PET-OMat-S (machine-learned potential) run on CaAuSb [#186], uniaxial [11̄00] strain of +2.4% finished: lowest optical phonon at the zone centre (negative if imaginary) = 44.65 cm⁻¹
DFT-PBEsol run on InGaS₂ [#11], (010) in-plane biaxial strain of +1.6% finished: lowest optical phonon at the zone centre (negative if imaginary) = 37.02 cm⁻¹
PET-OMAD-S (machine-learned potential) run on Cu₃Sc₃SiSe₈ [#81], (001) biaxial strain, ε∥ = -3.6%, ε⊥ = 0 finished: lowest optical phonon at the zone centre (negative if imaginary) = -33.40 cm⁻¹
DFT (r2SCAN) run on AlGaV2O8 [C2/m] finished: lowest optical phonon at the zone centre (negative if imaginary) = 179.0 cm⁻¹
r²SCAN+D3(BJ) run on Hf₂TiS₄Se₂ [#156] finished: lowest optical phonon at the zone centre (negative if imaginary) = 19.69 cm⁻¹
DFT (r2SCAN) run on Cd₂Zn₂SeS₃ [#5] finished: lowest optical phonon at the zone centre (negative if imaginary) = 60.91 cm⁻¹
MACE-MPA-0 (machine-learned potential) run on stannite-type Cu₂CdSnTe₄, uniaxial [001] strain of +0.8% finished: lowest optical phonon at the zone centre (negative if imaginary) = 44.50 cm⁻¹
DFT-PBEsol run on tantalum digermanide [#180], at 10 gigapascals finished: lowest optical phonon at the zone centre (negative if imaginary) = 76.05 cm⁻¹
PET-OMat-S (machine-learned potential) run on CaYNi₂ [#123] finished: lowest optical phonon at the zone centre (negative if imaginary) = 91.98 cm⁻¹
GFN1-xTB (tight binding) run on GeBi₂Te₄ [#166], uniaxial [0001] strain of -1.5% finished: lowest optical phonon at the zone centre (negative if imaginary) = -151.8 cm⁻¹
PET-MAD-S 1.6 (machine-learned potential) run on Zr₆RuAlC₄ [#187] finished: lowest optical phonon at the zone centre (negative if imaginary) = 47.96 cm⁻¹
DFT (LDA) run on ZrS₂Br₂ [#12] finished: lowest optical phonon at the zone centre (negative if imaginary) = 65.17 cm⁻¹
MACE-MPA-0 (machine-learned potential) run on Mg₃Pt₂In [#123] finished: lowest optical phonon at the zone centre (negative if imaginary) = 51.29 cm⁻¹
DFT-PBEsol run on Pb2GeS2Se [I4/mmm] finished: lowest optical phonon at the zone centre (negative if imaginary) = -70.68 cm⁻¹
DFT-PBEsol run on dicobalt carbide [#58] finished: lowest optical phonon at the zone centre (negative if imaginary) = 144.5 cm⁻¹
SevenNet-l3i5 (machine-learned potential) run on Ta2HfW5 [P-4m2] finished: lowest optical phonon at the zone centre (negative if imaginary) = 88.86 cm⁻¹
DFT-PBEsol run on CuAl₂Se₃I [#8], at 4 gigapascals finished: lowest optical phonon at the zone centre (negative if imaginary) = 35.50 cm⁻¹
DFT-PBEsol run on W₂NiPt [#47] finished: lowest optical phonon at the zone centre (negative if imaginary) = 89.16 cm⁻¹, electron-phonon coupling constant λ = 0.427, electrons' mean free path at 300 K = 6.897 nm
DFT (r2SCAN) run on Nb3Au2 [I4/mmm], +3% uniaxial strain along [100] finished: lowest optical phonon at the zone centre (negative if imaginary) = 84.70 cm⁻¹
DFT-PBEsol run on MgInAlSe₄ [#82], (110) in-plane biaxial strain of +1.5% finished: lowest optical phonon at the zone centre (negative if imaginary) = 65.61 cm⁻¹, mean electronic relative permittivity = 6.170, long-wavelength refractive index (mean over directions) = 2.484
DFT-PBEsol run on palmierite-type strontium orthovanadate finished: lowest optical phonon at the zone centre (negative if imaginary) = -76.94 cm⁻¹, mean electronic relative permittivity = 3.913, long-wavelength refractive index (mean over directions) = 1.978, birefringence (extraordinary less ordinary index) = 0.012
hybrid DFT (HSE06) run on Sr2CaPd3Si6 [C2/m] finished: lowest optical phonon at the zone centre (negative if imaginary) = 69.44 cm⁻¹
DFT (LDA) run on BaSn₂N₂ [#166] finished: lowest optical phonon at the zone centre (negative if imaginary) = 72.85 cm⁻¹
PET-MAD-S 1.6 (machine-learned potential) run on Ga₃AlSb₂As₂ [#25] finished: lowest optical phonon at the zone centre (negative if imaginary) = 55.36 cm⁻¹
optPBE-vdW run on Rb2InLaS4 [P2/m] finished: lowest optical phonon at the zone centre (negative if imaginary) = 53.84 cm⁻¹
HISS run on BaAg₂SiSe₄ [#121], (001) in-plane biaxial strain of +1.5% finished: lowest optical phonon at the zone centre (negative if imaginary) = 21.68 cm⁻¹
HSE12s run on D03 triiron aluminide (remark: doubtful: the cells may be in different spin or electronic states, so their differences needn't come from the stated change) finished: lowest optical phonon at the zone centre (negative if imaginary) = -515.9 cm⁻¹
DFT (r2SCAN) run on SrYAl₄ [#119] finished: lowest optical phonon at the zone centre (negative if imaginary) = 100.3 cm⁻¹
hybrid DFT (HSE06) run on PdAuIn₂ [#123], at 10 gigapascals finished: lowest optical phonon at the zone centre (negative if imaginary) = 72.95 cm⁻¹
hybrid DFT (HSE06) run on Rh₂CoAl₄ [#166] finished: lowest optical phonon at the zone centre (negative if imaginary) = 110.1 cm⁻¹
optPBE-vdW run on copper selenophosphate [#121] finished: lowest optical phonon at the zone centre (negative if imaginary) = 48.10 cm⁻¹
DFT (r2SCAN) run on SrCuO₆I [#149] finished: lowest optical phonon at the zone centre (negative if imaginary) = 124.0 cm⁻¹